First-principles data

Crystal	Symmetry	Case	Method	Remark	Result
the reaction CH2OH* → CH2* + OH* on Hf/N-terminated HfN(100)	-	-	RPBE//rev-vdW-DF2	not checked against measurements; the program warned about an electronic state	reaction energy (each species adsorbed separately) -1.24 eV
amorphous In-Ga-Zn-O (In:Ga:Zn = 1:3:2)	-	O atom (of a hydroxyl; neighbours Ga at 1.87 Å (which has 5 O); H at 0.969 Å; 0.97 Å from the defect) at interstitial H (charge -1; as a hydroxyl; nearest metals Ga at 2.4 Å, Zn at 2.6 Å, In at 3.0 Å, Ga at 3.1 Å and Zn at 3.3 Å)	HSE06 ΔSCF on r2SCAN geometries	a learned potential made the glass; metals trap two of the electrons, and in HSE06 such forms are almost never as stable as charge +1; includes a lasting rearrangement of the glass; without the cell's charged background, about 0.2 eV higher per unit of positive charge	core-level O 1s binding-energy shift (relative to its element's mean in the defect-free film) 1.09 eV
IGZO (InGaZnO4)	P2/m, No. 10	zinc–oxygen divacancy (V_Zn–V_O), with its cations ordered, on the O site with 2 Ga + 2 Zn neighbours at a mean 1.99 Å, net spin 1 μB at charge +1 and 0 μB at charge 0	HISS	one charge is never the lowest (negative U); such values missed their lab check	relaxation energy (charge +1, from the geometry of charge 0) 1.17 eV; Huang Rhys factor (charge +1, from the geometry of charge 0) 34; effective phonon energy (charge +1, along the +1/0 configuration coordinate) 30 meV; relaxation energy (charge 0, from the geometry of charge +1) 1.31 eV; Huang Rhys factor (charge 0, from the geometry of charge +1) 34; effective phonon energy (charge 0, along the +1/0 configuration coordinate) 35 meV
wurtzite zinc oxide	-	Zn monovacancy (V_Zn), net spin 2 μB at charge 0 and 1 μB at charge -1	r2SCAN + one-dimensional multiphonon theory with HSE06 coupling	from an extrapolated curve; such values missed their lab check badly, and real capture can be far faster	direct multiphonon capture cross-section at 300 K (electron capture at charge 0) 3.7e-22 cm²
bare Pt(111)	-	one impact of a neutral 14.3 eV Xe atom, incident at 45° from the normal, on a line that passes 1.31 Å from Pt at the top and 1.61 Å from Pt at the top, slab at 0 K, at the moment of the greatest force on the projectile	r2SCAN+rVV10 on r2SCAN geometries	not checked against measurements; one trajectory, not a mean	potential energy (relative to the slab at rest and the projectile far away) 5.22 eV
aqueous Si-O scission with OH⁻ as the etching species (Si(OH)2F-OSiH3 cluster for SiO2)	-	no further explicit waters, etchant at 1 mol/L, associative path	ωB97M-V/C-PCM//B3LYP-D4	this method missed its lab check; the change with temperature is unreliable; with so few waters the separated reactants lie too high, so the etchant seems too reactive	log10 of the Eyring rate per bond in s⁻¹ (80 °C, 1 mol/L of etchant) 5.5
50% Zr-substituted monoclinic HfO2, P21/c, with dopant layers occupying successive neighbouring cation planes perpendicular to c of the polar phase	-	stress-free, Hf16Zr16O64 cell	DFT (PBEsol)	-	mean static permittivity (at fixed strain) 19.4; lowest principal static permittivity (at fixed strain) 15.9; middle principal static permittivity (at fixed strain) 20.1; highest principal static permittivity (at fixed strain) 22.2
vanadium trialuminide (Al3V)	I4/mmm, No. 139	0.2 at.% excess Al, D022 structure	PBEsol + transition-state theory with r2SCAN vibrations	the same calculation in r2SCAN missed its lab check on diffusion in compounds; a lower path may exist	Arrhenius activation energy at 300 °C of the net-transport (not tracer) diffusivity of V (in the basal plane) 3.70 eV; log10 of the net-transport (not tracer) diffusivity of V in cm²/s at 100 °C (in the basal plane) -51.8; log10 of the net-transport (not tracer) diffusivity of V in cm²/s at 300 °C (in the basal plane) -34.3; log10 of the net-transport (not tracer) diffusivity of V in cm²/s at 400 °C (in the basal plane) -29.5
gallium nitride (GaN)	P63mc, No. 186	(11-20) IDB*	r2SCAN meta-GGA	-	expansion normal to the fault 0.053 Å
anatase titanium dioxide	I41/amd, No. 141	Ru incorporated on the Ti sublattice (Ru_Ti)	DD-RSH-CAM	less sure for a partly filled d or f shell	transition level above valence band (+1/0) 2.68 eV; transition level below conduction band (+1/0) 1.98 eV; transition level above valence band (0/-1) 3.55 eV; transition level below conduction band (0/-1) 1.11 eV; transition level above valence band (-1/-2) 4.34 eV; transition level below conduction band (-1/-2) 0.32 eV
bare Co(0001)	-	ordered monolayer of the thiol C4H10S (R-SH → RS* + ½ H2, R = butyl), 3.81 molecules per nm², 1 per cell	BEEF-vdW on rev-vdW-DF2 geometries	this kind of calculation missed its lab check; such changes were mostly too negative	change in work function on coating -1.71 eV
diamond (carbon)	-	Er on a lattice site, q = -1, n_def = 1 × 10²⁰ cm⁻³, no scattering by free carriers	PBEsol (partly with r2SCAN force constants) + T-matrix and Boltzmann transport	the same calculation in r2SCAN missed its lab check on dopants that give free carriers; from a small supercell, whose images affect the defect strongly	mean phonon-defect scattering rate from the force-constant change alone (4 THz) 9.7 ns⁻¹; mean phonon-defect scattering rate from the force-constant change alone (6 THz) 280 ns⁻¹; mean phonon-defect scattering rate from the force-constant change alone (8 THz) 470 ns⁻¹; mean phonon-defect scattering rate from the force-constant change alone (12 THz) 100 ns⁻¹; mean phonon-defect scattering rate from the force-constant change alone (16 THz) 180 ns⁻¹; mean phonon-defect scattering rate from the force-constant change alone (24 THz) 130 ns⁻¹
Ta2O5 glass	-	one Ar atom, at one cell's lowest site, centred 2.35 Å from the nearest atom of the undisturbed glass, closest contact Ar to O 2.63 Å	r2SCAN on r2SCAN+rVV10 geometries	not checked against measurements; a learned potential made the glass	solution energy (from the free gas, negative if bound) 0.97 eV
Si0.25Ge0.75(001)(2×1) with chemisorbed H on all spectator sites	-	band of the umbrella of GeH3 bonded to Si (2 modes per cell) at the reacting site after the step Ge2H6(g) → GeH3* + GeH3* (at the two atoms of one dimer (bare Si and bare Si)), 2.5 nm² cell	rev-vdW-DF2	the product may have lower forms	harmonic wavenumber (intensity-weighted mean) 744 cm-1
the gas-phase dissociative electron attachment e⁻ + InH2(NEtMe) → InH(NEtMe) + H⁻	-	-	r2SCAN-D4//ωB97X-D3(BJ)	not checked against measurements	thermochemical threshold energy at 0 K 2.22 eV
Nb3 Ni2 Si1	Fd-3m, No. 227	r2SCAN structure	PBEsol + Boltzmann transport with a constant mean free path	not checked against measurements	transverse orbital magnetoresistance Δρ/ρ (averaged over three axes, with field times mean free path at 100 T nm) 7.0 %; transverse orbital magnetoresistance Δρ/ρ (averaged over three axes, with field times mean free path at 1000 T nm) 120 %; longitudinal orbital magnetoresistance Δρ/ρ (averaged over three axes, with field times mean free path at 100 T nm) 4.0 %; longitudinal orbital magnetoresistance Δρ/ρ (averaged over three axes, with field times mean free path at 1000 T nm) 40 %